Calculated properties

| compound | space group | functional | remark | result | measured |
|---|---|---|---|---|---|
| CuAl(001) (C2/m)/ZnTe(100) (F-43m), fit 2 | - | r2SCAN+rVV10 | this method failed a lab check: work of separation | ideal work of separation 1.17 J/m^2 | - |
| LiF(100) (Fm-3m)/Al₂O₃(100) (C2/m) | - | r2SCAN+rVV10 | - | ideal work of separation 1.41 J/m^2; shortest interatomic distance across the interface 1.97 Å; interfacial dipole energy -1.40 eV | - |
| Pt(110) (Fm-3m) contact to BeTe(110) (F-43m) | - | r2SCAN+rVV10 with HSE06 band edges | this method failed a lab check: a barrier's change between two metals on one substrate | Schottky barrier Φn 1.85 eV; Schottky barrier Φp 0.536 eV | - |
| Fm-3m NaCl(100) on Pm-3m LaAlO3(110) | - | r2SCAN+rVV10 with HSE06 band edges | - | Ev(NaCl) - Ev(LaAlO₃) -0.922 eV; Ec(NaCl) - Ec(LaAlO₃) 0.895 eV | - |
| Cu(100) (Fm-3m) contact to Al₆Ge₅(11-20) (R-3c) | - | r2SCAN+rVV10 with HSE06 band edges | this method failed a lab check: a barrier's change between two metals on one substrate | Schottky barrier Φn 0.661 eV; Schottky barrier Φp 0.147 eV | - |
| Pt(110) (Fm-3m) contact to Si₃Ge(112) (P-4m2) [diamond structure (110)] | - | r2SCAN+rVV10 with HSE06 band edges | this method failed a lab check: a barrier's change between two metals on one substrate | Schottky barrier Φn 0.592 eV; Schottky barrier Φp 0.233 eV | - |
| Ga₅Mn₂ | P4/mbm | DFT-r2SCAN | - | strain ε of the best symmetry-retaining coincidence lattice with InP(001) 4.9 %; minimal coincident interface area (MCIA) with InP(001) at 2% tolerance 157 Å²; misfit strain for the best simple symmetry-preserving match to InP(001) 4.9 %; in-plane strain for the best simple epitaxial match to (001)-oriented InP 4.9 % | - |
| Fm-3m YB12(110) on F-43m ZnTe(110) | - | r2SCAN+rVV10 with HSE06 band edges | this method failed a lab check: a barrier's change between two metals on one substrate | Schottky barrier Φn 1.15 eV; Schottky barrier Φp 0.886 eV | - |
| Fm-3m RbF(100) on R-3m Ba3Nb2O8(01-12) | - | r2SCAN+rVV10 with HSE06 band edges | - | Ev(RbF) - Ev(Ba₃Nb₂O₈) -1.16 eV; Ec(RbF) - Ec(Ba₃Nb₂O₈) 0.388 eV | - |
| Fdd2 Ag2O3(010) on P2/c GdTaO4(001) | - | r2SCAN+rVV10 | - | ideal work of separation 1.72 J/m^2; shortest interatomic distance across the interface 2.00 Å; interfacial dipole energy -0.439 eV | - |
| P3121 AlPO4(0001) on C2/c Nb2O5(100), fit 2 | - | r2SCAN+rVV10 | - | ideal work of separation 1.83 J/m^2; shortest interatomic distance across the interface 1.75 Å; interfacial dipole energy 1.73 eV | - |
| Fm-3m Al(100) on P4/nbm BaAl2Te4(100) | - | r2SCAN+rVV10 with HSE06 band edges | this method failed a lab check: a barrier's change between two metals on one substrate | Schottky barrier Φn 0.315 eV; Schottky barrier Φp 1.70 eV | - |
| AlNa₂Si₃ON₅ | Pc | DFT-HSE06 | - | calculated bandgap energy 5.16 eV | - |
| WC(10-10) (P-6m2)/TiC(100) (Fm-3m) | - | r2SCAN+rVV10 | - | ideal work of separation 3.22 J/m^2; shortest interatomic distance across the interface 1.51 Å; contact potential across the interface 0.836 eV | - |
| Mg on Si(001) | - | DFT-r2SCAN | - | γ_int 0.758 J/m^2 | - |
| BN | F-43m | DD-r2SCANH | - | calculated bandgap energy 6.70 eV | band gap = 6.4 eV (zincblende, 300 K, indirect) |
| V₃Sn(110) (Pm-3n)/Si₃N₄(10-10) (P31c) | - | r2SCAN+rVV10 | - | shortest interatomic distance across the interface 1.92 Å; interfacial dipole energy -0.0653 eV | - |
| Sn-terminated 211 MAX-type Zr₂SnC(0001) with a Nb(110) overlayer | - | r2SCAN+rVV10 | - | ideal work of separation 3.32 J/m^2; adhesion work (no more than twice the surface energy of the metal) 3.32 J/m^2; equilibrium wetting angle θeq 70.2 deg; interfacial distance 2.38 Å | - |
| rock salt-type TaC(110) with an Os(0001) overlayer | - | r2SCAN+rVV10 | - | ideal work of separation 5.29 J/m^2; interfacial distance 2.09 Å | - |
| ZrO2-terminated cubic perovskite-type BaZrO₃(001) with a Ti(0001) overlayer | - | r2SCAN+rVV10 with HSE06 band edges | - | Schottky barrier Φn 0.545 eV | - |
| Pt(111) (Fm-3m)/ZnSb₂O₆(100) (P4₂/mnm) | - | r2SCAN+rVV10 | - | shortest interatomic distance across the interface 2.01 Å; interfacial dipole energy -1.27 eV | - |
| I4/mmm In(101) on P-3m1 SnS2(0001) | - | r2SCAN+rVV10 | this method failed a lab check: work of separation | ideal work of separation 0.526 J/m^2 | - |
| HfB₂(11-20) (P6/mmm) contact to AlN(11-20) (P6₃mc), fit 3 | - | r2SCAN+rVV10 with HSE06 band edges | this method failed a lab check: a barrier's change between two metals on one substrate | Schottky barrier Φn 1.52 eV; Schottky barrier Φp 4.12 eV | - |
| KBr(100) (Fm-3m)/Y₆WO₁₂(11-20) (R-3) | - | r2SCAN+rVV10 | - | ideal work of separation 0.676 J/m^2; shortest interatomic distance across the interface 2.57 Å; interfacial dipole energy 0.523 eV | - |